Task: estimate the DFT-PBEsol result for a (10-10)-oriented VSe surface (P6_3/mmc, #194) (6.3 Å film).
Answer: mean distance to the closest neighbouring atom 2.369 Å, vertical distance between the film's topmost and bottommost nuclei 5.176 Å and minimum interatomic distance 2.239 Å

Task: estimate the PET-MAD-S 1.6 (machine-learned potential) result for a neutral vacancy on the Ta sublattice (V_Ta) (site 4 of 4) in Ta4C3 (R3m, #160) (28-atom cell, C-rich).
Answer: energy of formation 4.07 eV

Q: What does DFT-r2SCAN give for a N substitutional on O (N_O) (5-fold site) in FeCuBaYO5 (P4mm, #99) (20% N)?
A: The density of states N(E) averaged over approximately E_F ± 0.4 eV is 0.191 states/eV per atom, the spin polarisation near the Fermi level is 41.26 %, the cell spin magnetic moment is 3.768 μB and the maximum local spin moment is 3.076 μB.

Task: estimate the DFT-PBE result for TiNbN2 (Pmm2).
Answer: density of states N(E) averaged over approximately E_F ± 0.4 eV 0.574 states/eV per atom

Task: estimate the DFT-PBEsol result for Cu2AlInW4O16 (C2).
Answer: effective mass of electrons 1.61 m_0

Q: What does DFT-r2SCAN give for NbTaY2O8 (C2, #5)?
A: The harmonic mean of the directional hole effective masses is 1.818 m_0, the highest zone-center phonon frequency of the computed cell is 817.2 1/cm and the mixing enthalpy with respect to C2/c YNbO4 and C2/c YTaO4 is 0.305 meV/atom.

Task: estimate the r2SCAN+D4 result for an atomically thin sheet of In2SeS (P-3m1, #164) (3 layers) (remark: doubtful).
Answer: electron affinity 4.56 eV

Task: estimate the DFT-PBEsol result for a Si substitutional on P (Si_P) in CuCaP (P6_3/mmc, #194) (1 in 8).
Answer: density of states N(E) averaged over approximately E_F ± 0.4 eV 0.156 states/eV per atom

Q: What does DFT (LDA) give for NbTaTiC3 (P3m1, #156)?
A: The wavenumber of the lowest-lying optical phonon at the Brillouin zone centre (negative if imaginary) is 121.0 1/cm.

Task: estimate the SCAN result for Sn substituting for Ge in GeSb2Te4 (R-3m) (1 in 4) (remark: doubtful: it includes the strain energy of another functional's geometry).
Answer: ΔE_sub -0.35 eV

Task: estimate the DFT-PBEsol result for a (1 1 0)-oriented alpha-Sn surface (Fd-3m, #227) (11.6 Å film, hydrogen-capped).
Answer: nucleus-to-nucleus film thickness excluding hydrogen atoms 9.128 Å and shortest distance between non-H atoms 2.805 Å

Task: estimate the DFT-r2SCAN result for the (11-20) surface of In2GaAs3 (P3m1) (8.5 Å film).
Answer: electron affinity 3.89 eV